Crystal & Symmetry & Theory & E_f [eV/atom] & measured \\
\hline
monoclinic barium aluminum selenide BaAl4Se7 & Pc, no. 7 & r2SCANh & -1.34 & - \\
K2VO3 & Cmcm & r2SCAN+U+rVV10 & -2.30 & - \\
tetragonal strontium osmium silicide SrOsSi & P4/nmm, no. 129 & DFT-r2SCAN & -0.47 & - \\
rhombohedral iron vanadium oxide Fe3VO6 & R32, no. 155 & r2SCAN+U & -1.90 & - \\
cubic titanium hydride TiH & Fm-3m, no. 225 & DFT-r2SCAN & -0.36 & - \\
monoclinic strontium yttrium titanium oxide SrY2TiO6 & P21, no. 4 & r2SCANh & -3.61 & - \\
LiAlS2 & R-3m & r2SCAN+rVV10 & -1.42 & - \\
monoclinic TiSi2O6 & C2/c, no. 15 & DFT-r2SCAN & -3.10 & - \\
super-Cmcm InSb & - & r2SCAN+rVV10 & -0.07 & InSb (F-43m): formation enthalpy = -30.5 kJ/mol, or -0.158 eV/atom (298.15 K) \\
monoclinic calcium bromide CaBr2 & P21/c, no. 14 & r2SCAN+rVV10 & -2.29 & CaBr2 (Pnnm): formation enthalpy = -682.8 kJ/mol \\
orthorhombic RaAl2Po4 & Cccm, no. 66 & r2SCAN+rVV10 & -0.76 & - \\
G-phase Ti6Ni16Si7 & - & r2SCAN+rVV10 & -0.73 & - \\
rhombohedral La2CdGeO6 & R-3, no. 148 & DFT-r2SCAN & -2.70 & - \\
hexagonal ThIrZn intermetallic & P-62m, no. 189 & DFT-r2SCAN & -0.80 & - \\
orthorhombic zinc manganese oxide ZnMnO2 & Pna21, no. 33 & PBE+U & -1.85 & - \\
hexagonal LiZnSb & - & DFT-r2SCAN & -0.45 & - \\